DFT results

Task: estimate the DFT-PBEsol result for ordered Sn0.4375Ge0.125Si0.4375 [P3m1].
Answer: average volume per atom 26.2 Å^3/atom

Q: What does MACE-MPA-0 (machine-learned potential) give for GeHf2O6 [C222]?
A: The lowest zone-centre optic mode frequency (negative when imaginary) is -65.77 1/cm.